We ran DFT-r2SCAN on Zn4Fe2Cs2As5 [I4/mmm, #139] and found that its maximum on-site magnetic moment is 2.94 Bohr magnetons, its saturation magnetisation μ_0M_s is 0.00 T, its absolute value of the spin polarization at EF is 0.0 % and its energy of the lowest non-ferromagnetic order relative to the ferromagnetic state is -373 meV per magnetic atom.
We ran DFT-r2SCAN on Fe4ZrY [F-43m, #216] and found that its maximum on-site magnetic moment is 2.56 Bohr magnetons, its saturation magnetisation μ_0M_s is 0.86 T and its absolute value of the spin polarization at EF is 16 %.
When RhY2 [I4/mcm, #140] is calculated with DFT-r2SCAN, the maximum on-site magnetic moment is 0.09 Bohr magnetons, the saturation magnetisation μ_0M_s is 0.06 T, the absolute value of the spin polarization at EF is 22 % and the energy of the lowest non-ferromagnetic order relative to the ferromagnetic state is 1 meV per magnetic atom.
When CuH2F4 [P21/c, #14] is calculated with r2SCAN+rVV10, the maximum on-site magnetic moment is 0.76 Bohr magnetons, the saturation magnetisation μ_0M_s is 0.00 T and the energy of the lowest non-ferromagnetic order relative to the ferromagnetic state is -33 meV per magnetic atom.